First-principles data

According to DFT-LDA, SrSn₄Se₂S₃ (space group Imm2, no. 44) (remark: doubtful: it includes the strain energy of another functional's geometry) has a SrSn₄Se₅–SrSn₄S₅ mixing energy (Immm endmembers as reference) of 6.448 meV atom⁻¹.